Simulation summary

When the Mo-Pd compound MoPd [No. 51] (+3% (100) biaxial strain) is calculated with OFR2, the near-Fermi-level density of states (DOS, window half-width ≈ 0.2 eV) is 0.846 states/eV per atom and the average electron speed at the Fermi level is 3.453 10⁵ m/s.